Simulation summary

Formula  Space group  Case  Method  Remark  Result
C<sub>6</sub>Br<sub>6</sub>  #14  (100) plane strained biaxially by -1.5%  rVV10  -  direction-averaged hole mass m<sub>h</sub> (harmonic mean) 1.556 m₀
Li2MgSnSe4  I-4  -  DFT-r2SCAN  -  direction-averaged hole mass m<sub>h</sub> (harmonic mean) 0.609 m₀
KNbO<sub>3</sub>  #38  pressurized to 10 GPa  AM05  doubtful  direction-averaged hole mass m<sub>h</sub> (harmonic mean) 1.415 m₀
CsHgCoH6  P312  at 3 GPa  DFT-r2SCAN  doubtful  direction-averaged hole mass m<sub>h</sub> (harmonic mean) 7.370 m₀
C<sub>18</sub>H<sub>19</sub>F<sub>2</sub>FeN<sub>6</sub>O<sub>3</sub>S<sub>2</sub>  #9  -  optPBE-vdW  doubtful  direction-averaged hole mass m<sub>h</sub> (harmonic mean) 8.144 m₀
C<sub>20</sub>H<sub>16</sub>Br<sub>2</sub>  #2  (001)-plane biaxial strain: +1.5%, cell clamped out of plane  r²SCAN+D3(BJ)  doubtful  direction-averaged hole mass m<sub>h</sub> (harmonic mean) 5.851 m₀
LaLi2BiS4  P2/m  -  DFT-r2SCAN  -  direction-averaged hole mass m<sub>h</sub> (harmonic mean) 0.419 m₀
orthorhombic tridymite (SiO2)  C2221  +2% uniaxial strain along [100]  DFT-r2SCAN  doubtful  direction-averaged hole mass m<sub>h</sub> (harmonic mean) 2.208 m₀
CrInF6  R-3  -  HLE16  doubtful  direction-averaged hole mass m<sub>h</sub> (harmonic mean) 6.795 m₀
CaIn<sub>2</sub>O<sub>4</sub>  #227  -  r²SCAN+D3(BJ)  doubtful  direction-averaged hole mass m<sub>h</sub> (harmonic mean) 1.811 m₀
Pb<sub>2</sub>MgSnS<sub>4</sub>  #166  -  DFT-r2SCAN  -  direction-averaged hole mass m<sub>h</sub> (harmonic mean) 0.210 m₀
CsLiTeBr4Cl2  C2  at 8 GPa  TASK  -  direction-averaged hole mass m<sub>h</sub> (harmonic mean) 0.841 m₀
Au<sub>3</sub>PTe<sub>2</sub>S<sub>2</sub>  #7  -  DFT-PBEsol  -  direction-averaged hole mass m<sub>h</sub> (harmonic mean) 0.780 m₀
CH3Cl  Cmc21  -  revTPSS  doubtful  direction-averaged hole mass m<sub>h</sub> (harmonic mean) 2.360 m₀
C<sub>3</sub>BrN  #11  -  r²SCAN+D3(BJ)  -  direction-averaged hole mass m<sub>h</sub> (harmonic mean) 1.418 m₀
hexagonal SrNiO3  P63/mmc  -  AM05  -  direction-averaged hole mass m<sub>h</sub> (harmonic mean) 3.173 m₀
Cs<sub>2</sub>LuScSe<sub>4</sub>  #166  -  DFT-PBEsol  -  direction-averaged hole mass m<sub>h</sub> (harmonic mean) 0.385 m₀; isotropic shear modulus μ (Hill approximation) 25.16 GPa; VRH-averaged elastic modulus E 62.70 GPa; C<sub>11</sub> 72.81 GPa; C<sub>12</sub> 20.57 GPa
Rb<sub>4</sub>TaNb<sub>3</sub>N<sub>8</sub>  #81  -  DFT-PBEsol  -  direction-averaged hole mass m<sub>h</sub> (harmonic mean) 0.749 m₀; median photon energy hν for optical transitions 4.465 eV
SrSbVO<sub>5</sub>  #2  (100) plane strained biaxially by -3%  DFT-r2SCAN  -  direction-averaged hole mass m<sub>h</sub> (harmonic mean) 1.471 m₀; strain energy per atom 6.451 meV atom⁻¹; mean in-plane stress σ<sub>∥</sub> (positive = tensile) -2.103 GPa
Ba<sub>4</sub>Ge<sub>2</sub>N<sub>4</sub>Br<sub>2</sub>ICl  #1  -  DFT-PBEsol  doubtful  direction-averaged hole mass m<sub>h</sub> (harmonic mean) 2.202 m₀
Ga5AlP2Sb4  C2  -2.4% biaxial strain in the (001) plane, other dimensions held  DFT-r2SCAN  -  direction-averaged hole mass m<sub>h</sub> (harmonic mean) 0.168 m₀; strain energy per atom 14.51 meV atom⁻¹; mean in-plane stress σ<sub>∥</sub> (positive = tensile) -3.889 GPa
K<sub>2</sub>NaFeBr<sub>6</sub>  #225  -  DFT-HSE06  not the ground state; doubtful  direction-averaged hole mass m<sub>h</sub> (harmonic mean) 1.232 m₀
BaGa<sub>4</sub>O<sub>7</sub>  #31  -  PBEsol+D3  doubtful  direction-averaged hole mass m<sub>h</sub> (harmonic mean) 3.082 m₀
AgHgSI  #51  (001) plane strained biaxially by +0.8%  DFT-r2SCAN  doubtful  direction-averaged hole mass m<sub>h</sub> (harmonic mean) 1.279 m₀